## α-cristobalite SiO2(101) with 4.9 single silanols per nm², etch step (*O)3ZrF + H2O(g) → (*O)2ZrF(OH)···*OH (H2O adding across the Zr-O back bond; Zr in place of the reacting Si atom), 1.63 nm² cell
r2SCAN+rVV10 results
remark: charges from the smooth valence density
partial charge (Bader) on the reacting zirconium at the transition state: 2.71 e
partial charge (Bader) on the reacting hydrogen at the transition state: 0.67 e

## clean Co(0001), reaction Zr(NMe2)4 → Zr(NMe2)3* + NMe2* (Zr(NMe2)4 = tetrakis(dimethylamido)zirconium), slab cell with a surface area of 0.84 nm²
r2SCAN+rVV10 results
remark: crowded by its periodic images
Bader net atomic charge of the reacting Zr at the saddle point: 2.19 e
Bader net atomic charge of the reacting N at the saddle point: -1.15 e